First-principles data

Within HSE06, the (100) surface of CaHOF (Pmn21) (7.0 Å film) is found to have a theoretical E<sub>g</sub> of 5.90 eV.
The (100) surface of Cd3Zn3S4Se2 (C2) (18.1 Å film) was studied in HSE12, where its theoretical E<sub>g</sub> equals 2.90 eV.
A (11-20)-oriented surface of HgZn<sub>2</sub>S<sub>3</sub> (R3m) (7.8 Å thick film) was studied in LDA, where its theoretical E<sub>g</sub> equals 1.63 eV.
TaMn2B4 (Immm) was studied in HSE06, where its theoretical E<sub>g</sub> equals 0.00 eV.
A (001)-oriented surface of Sr<sub>3</sub>In<sub>2</sub>P<sub>4</sub> (Pnnm) (4.3 Å thick film) was studied in r2SCAN+D4, where its theoretical E<sub>g</sub> equals 1.23 eV.
Within HSE06, a (100)-oriented surface of ordered ZnS<sub>0.2</sub>Te<sub>0.8</sub> (Imm2) (8.4 Å thick film) is found to have a theoretical E<sub>g</sub> of 2.80 eV.
Within r2SCAN+rVV10, a sheet of YHBrI (P6<sub>3</sub>mc) (3-layer slab) is found to have a theoretical E<sub>g</sub> of 3.44 eV.
Within HSE03, a (110) film of TiRhAs (about 8 Å thick (on the ordered crystal's own axes), with P for the outermost As) is found to have a theoretical E<sub>g</sub> of 0.39 eV.
A sheet of LiO2Cl (P42/ncm) (2 layers) was studied in HSE06+D3, where its theoretical E<sub>g</sub> equals 4.62 eV.
The (001) surface of RhAs2 (P21/c) (11.2 Å film) was studied in MS2, where its theoretical E<sub>g</sub> equals 0.00 eV. Experimentally, bulk RhAs2 (P21/c) has an optical gap of 1.15 eV (300 K, direct).
A (010)-oriented surface of Fe<sub>5</sub>Ir (Cmmm) (4.3 Å thick film) was studied in HSE06, where its theoretical E<sub>g</sub> equals 0.00 eV.
Within r2SCAN+SOC, the (010) surface of Sc5TiAs6 (C2/m) (11.4 Å film) is found to have a theoretical E<sub>g</sub> of 0.00 eV.